Simulation summary

According to DFT (PBE), Cd3SSe2 [I-4m2, #119] has an elastic stiffness coefficient c33 of 59.63 GPa, an elastic stiffness coefficient c44 of 22.00 GPa, a VRH Poisson's ratio of 0.354, a longitudinal wave speed c_L in a polycrystal of 3.663 km s⁻¹, a polycrystalline shear wave velocity of 1.743 km s⁻¹ and a Debye temperature from elastic constants of 191.1 K.
According to PBE+D3(BJ), NbW2MoSe8 [P-6m2] (-3% biaxial strain in the (0001) plane) has a lattice constant a of 3.215 Å, a c-axis lattice parameter of 25.71 Å, a ρ_calc of 8.574 g/cc, a mean nearest-neighbour distance of 2.531 Å, a smallest first-neighbour distance of selenium of 2.516 Å and a longest Se–X distance (X = first-shell neighbor) of 2.559 Å.
At the PET-OMat-S (machine-learned potential) level, Sr2TiRuO6 [P4/mmm, #123] shows an atomic volume of 12.3 Å3/atom.
At the DFT (PBE) level, TiNi3GeSi3 [Pm, #6] ((001) in-plane biaxial strain of +1.5%) shows an atomic volume of 13.7 Å3/atom.